C₁₄H₁₇NO in P1̄ | r2SCAN+rVV10 shifted to the HSE06 gap | E_onset (direct absorption, α = 1/μm) 3.98 eV | calculated offset of the absorption onset above the band gap 0.02 eV | E_onset (direct absorption, α = 10/μm) 4.06 eV | direct absorption coefficient at 589 nm 0.00 per μm | ideal solar cell efficiency for a 0.5 μm thick absorber with direct absorption only 0.0 %